First-principles data

Formula	Case	Functional	Stable dopant charge state q (the only one) [e]
3R-indium monoselenide	selenium-site tellurium (Te$_{\mathrm{Se}}$), substitutional site 3a, coordination number 3 with In ligands, mean bond length at the site 2.65 Å	DD-RSH-CAM	0.00